First-principles data

Compound; Symmetry; Theory; Remark; Energy relative to the composition-weighted average of BaPo and SrPo in their Fm-3m forms [meV per atom]
SrBa3Po4; Pm-3m, No. 221; WC; doubtful: it includes the strain energy of another functional's geometry; 12.91
Sr3BaPo4; Pm-3m, No. 221; HSE12s; doubtful: it includes the strain energy of another functional's geometry; 17.37